According to r2SCAN+rVV10, Na₂Se₃ (#36) has a volume of 24.0 Å³/atom. At the HSE06 hybrid DFT level, the (11-20) surface of Cd3S2Se (P3m1) (4.3 Å film) shows a calculated smallest direct gap of 2.975 eV.